{"compound": "freestanding ZrO2 membrane with (112) faces and 8 cation layers, derived from the tetragonal P42/nmc polymorph", "system": "hkl for a 3.6 × 3.6 × 5.2 Å cell, surface substitution of 1 × (2 N for 3 O) per 37 Å² cell per side", "method": "r2SCAN+rVV10", "remark": "not checked against measurements", "parent bulk phase energy with the monoclinic (P21/c) bulk set to zero [meV per cation]": 60.9}
{"compound": "Si dangling bond (two O neighbors and one Si neighbor) near the interface between SiO2 and Si0.75Ge0.25(110) pseudomorphically strained to Si", "system": "1.4 Å into the amorphous SiO2 from interface 1, total charge 0, reaction: Si• + HCl → Si-Cl + H", "method": "HISS + transition-state theory with a kT/h prefactor", "remark": "one path at one site in one model; not checked against measurements", "log10(k_forward [s⁻¹]), ZPE included, at 125 °C": 4.9, "log10(k_forward [s⁻¹]), ZPE included, at 400 °C": 8.4, "log10 kr (s⁻¹, ZPE-corrected, T = 125 °C)": 1.1, "log10 kr (s⁻¹, ZPE-corrected, T = 400 °C)": 6.2}
{"compound": "low-density non-crystalline InGaZnO4 (mass density 5.53 g/cm³)", "system": "Ga atom (bonded to 4 O at 1.79 to 1.86 Å), defect-free, melt-quenched sample 7", "method": "r2SCAN with semicore states", "remark": "such values missed their lab check; a learned potential made the glass; the sign means little, as η is near 1", "nuclear quadrupole coupling constant C_Q of ⁷¹Ga [MHz]": 20.0}
{"compound": "free-standing wurtzite (P6_3mc) ZnO(0001) slab with 6 cation layers", "system": "2×2 cell, adsorbates: NH2⁻ (positive face) and H⁺ (negative face), coverage 2 per 36 Å² on each face", "method": "r2SCAN+rVV10", "remark": "not checked against measurements; rough, as the bare film leaves this phase", "reaction energy relative to the bare film per pair of charges added to the surfaces, with uptake of NH3 (negative if favorable) [eV]": -2.449}
{"compound": "neutral complex [Nb(O2)2(OH)(H2O)3] in water", "system": "distorted dodecahedral, singlet, ligand bound by 4 O; ligand, in any protonation state: peroxide", "method": "B3LYP-D4/C-PCM with no outer waters", "r(O–H) for the most positive H [Å]": 0.973, "vibrational ZPE [kJ/mol]": 259.6, "CN(Nb)": 8}
{"compound": "gaseous 1,3-diisopropyltriazene (Htriaz)", "system": "N atom (bonded to N and C), isolated gas-phase molecule", "method": "PBEsol ΔSCF on r2SCAN+rVV10 geometries", "N 1s photoelectron peak position on a vacuum-referenced binding-energy scale calibrated with one experimental line [eV]": 404.48, "N 1s core-level shift with respect to N bound to 3 H atoms in gaseous NH3 [eV]": -1.04}
{"compound": "reaction Ru(chd)(CO)3* + O* → Ru(CO)3* + cyclo[CH(O)CH2CH2CHCHCH]* on Ru(10-15)", "system": "chd: 1,3-cyclohexadiene", "method": "rev-vdW-DF2", "remark": "this method missed its lab check; the barrier may be far too high, as the path may not begin at the reactant's lowest pose; only an estimate, as no saddle converged", "activation barrier from reactants adsorbed at infinite separation [eV]": 2.64}
{"compound": "gas-phase ion-pair formation e⁻ + Si(iPr)3 → Si(iPr)2⁻ + iPr⁺ + e⁻", "method": "B2GP-PLYP-D3(BJ)//ωB97X-D3(BJ)", "remark": "not checked against measurements", "thermochemical threshold Eth(0 K) [eV]": 9.03}
{"compound": "beta-silicon carbide", "system": "nearest-neighbor V_{Si}–V_{C} pair, 3C polytype, charge -1, spin 1/2, about Cs symmetry, nucleus: Si with 4 C at 1.83 to 1.91 Å, 1.83 Å from the atom with the most spin, mean of 2 alike", "method": "PBEsol on HSE06 geometries", "local spin population from Voronoi analysis [electrons]": 0.013}
{"compound": "the reaction SiHF* → SiH* + F* on Si-terminated PtSi(011) (axes b < a < c)", "method": "rev-vdW-DF2", "remark": "this method missed its lab check", "activation energy (Ea) relative to the adsorbed reactant state [eV]": 0.60}
{"compound": "Al3Ta (tantalum trialuminide)", "space_group": "I4/mmm, tetragonal", "system": "chemical (antisite) disorder, D0_22 phase, LRO parameter η = 0.75, 1 = fully ordered, 0 = fully disordered", "method": "DFT (PBEsol)", "root-mean-square displacement of atoms from their ideal lattice positions [Å]": 0.07, "largest principal strain against the perfect crystal at equal volume (in any cell, uncertain by up to 2 points) [%]": 2.5}
{"compound": "beta-silicon nitride", "system": "nearest-neighbor O_{N}–Mg_{Si} pair, charge 0, spin 1/2, on the N site with 3 Si at a mean 1.74 Å, about C1 symmetry, nucleus: N with 3 Si at 1.74 to 1.76 Å, 2.79 Å from the atom with the most spin", "method": "r2SCAN on HSE06 geometries", "quadrupolar coupling constant CQ for nitrogen-14 [MHz]": -1.49, "local spin population from Voronoi analysis [electrons]": 0.086}
{"compound": "gas-phase ion-pair formation e⁻ + BMe → B⁺ + CH3⁻ + e⁻", "method": "B2GP-PLYP-D3(BJ)//ωB97X-D3(BJ)", "remark": "not checked against measurements", "thermochemical threshold Eth(0 K) [eV]": 12.35}
{"compound": "Zr3NiO", "space_group": "Cmcm", "system": "r2SCAN structure, axes a < c < b", "method": "HSE06 + Boltzmann transport with a constant mean free path", "remark": "not checked against measurements", "orbital contribution to the transverse MR ratio (3-axis avg., B·λ = 100 T·nm) [%]": 1.1, "orbital contribution to the transverse MR ratio (3-axis avg., B·λ = 1000 T·nm) [%]": 30, "orbital Δρ/ρ (B ∥ I, three-axis average, Bℓ = 100 T nm) [%]": 0.46, "orbital Δρ/ρ (B ∥ I, three-axis average, Bℓ = 1000 T nm) [%]": 6.6}
{"compound": "dissociative electron attachment to gas-phase HfCl4(NH3) producing HfCl4⁻ and NH3", "method": "ωB97M-V//ωB97X-D3(BJ)", "remark": "not checked against measurements", "thermochemical threshold Eth(0 K) [eV]": -0.20}
{"compound": "CH4 on the dehydroxylated, siloxane-bridged α-quartz SiO2(0001) surface", "system": "molecular adsorption, coverage 0.70 nm⁻²", "method": "r2SCAN+rVV10", "remark": "not checked against measurements", "binding energy to the surface (negative if bound) [eV]": -0.12}